Simulation summary

Task: estimate the rev-vdW-DF2 result for adsorbed CH₃NC(CH₃)NCH₂ on Al-terminated NiAl(100) (remark: this method missed its lab check on binding energies).
Answer: ΔG_ads (harmonic approximation, 200 °C, 10 Pa) -2.69 eV, ΔG_ads (harmonic approximation, 300 °C, 10 Pa) -2.38 eV and ΔG_ads (harmonic approximation, 400 °C, 10 Pa) -2.07 eV

Task: estimate the optB88-vdW//rev-vdW-DF2 result for Al(iPr-amd)Cl2 adsorbed on Al/Cu-terminated η2-CuAl(001) (axes b < c < a) (iPr-amd: N,N'-diisopropylacetamidinate) (remark: the same calculation in rev-vdW-DF2 missed its lab check on binding energies).
Answer: ΔG_ads (harmonic approximation, 200 °C, 10 Pa) -0.30 eV, ΔG_ads (harmonic approximation, 300 °C, 10 Pa) 0.01 eV and ΔG_ads (harmonic approximation, 400 °C, 10 Pa) 0.32 eV

Q: What does RPBE//rev-vdW-DF2 give for Al(CH₃)Cl₂ adsorbed on the Al/Ru termination of RuAl(110) (remark: the same calculation in rev-vdW-DF2 missed its lab check on binding energies)?
A: The ΔG_ads (harmonic approximation, 200 °C, 10 Pa) is 0.25 eV, the ΔG_ads (harmonic approximation, 300 °C, 10 Pa) is 0.52 eV and the ΔG_ads (harmonic approximation, 400 °C, 10 Pa) is 0.78 eV.

Task: estimate the optB88-vdW//rev-vdW-DF2 result for CH₂CHCCH(ads) on Rh(100) (remark: the same calculation in rev-vdW-DF2 missed its lab check on binding energies).
Answer: ΔG_ads (harmonic approximation, 200 °C, 10 Pa) -2.50 eV, ΔG_ads (harmonic approximation, 300 °C, 10 Pa) -2.20 eV and ΔG_ads (harmonic approximation, 400 °C, 10 Pa) -1.90 eV

Task: estimate the r2SCAN+rVV10//rev-vdW-DF2 result for ZrCl₄ on the Al-terminated (110) surface of D0₂₃ ZrAl₃ (remark: the same calculation in rev-vdW-DF2 missed its lab check on binding energies).
Answer: ΔG_ads (harmonic approximation, 200 °C, 10 Pa) -1.23 eV, ΔG_ads (harmonic approximation, 300 °C, 10 Pa) -0.96 eV and ΔG_ads (harmonic approximation, 400 °C, 10 Pa) -0.70 eV

Task: estimate the rev-vdW-DF2 result for HfCp2Cl2 adsorbed on Si-terminated HfSi(210) (axes b < c < a) (remark: this method missed its lab check on binding energies).
Answer: ΔG_ads (harmonic approximation, 200 °C, 10 Pa) -0.53 eV, ΔG_ads (harmonic approximation, 300 °C, 10 Pa) -0.24 eV and ΔG_ads (harmonic approximation, 400 °C, 10 Pa) 0.04 eV

Task: estimate the RPBE//rev-vdW-DF2 result for adsorbed C₂H₂ on Al-terminated Ni₂Al₃(101̄1) (remark: the same calculation in rev-vdW-DF2 missed its lab check on binding energies).
Answer: ΔG_ads (harmonic approximation, 200 °C, 10 Pa) -1.04 eV, ΔG_ads (harmonic approximation, 300 °C, 10 Pa) -0.78 eV and ΔG_ads (harmonic approximation, 400 °C, 10 Pa) -0.52 eV

Q: What does rev-vdW-DF2 give for SiHI₃ on (131)-oriented C54 TiSi₂ with a mixed Si/Ti terminating layer (crystal axes chosen so that a < b < c) (remark: this method missed its lab check on binding energies; some starts fell apart, so it may be short-lived)?
A: The ΔG_ads (harmonic approximation, 200 °C, 10 Pa) is -1.65 eV, the ΔG_ads (harmonic approximation, 300 °C, 10 Pa) is -1.39 eV and the ΔG_ads (harmonic approximation, 400 °C, 10 Pa) is -1.13 eV.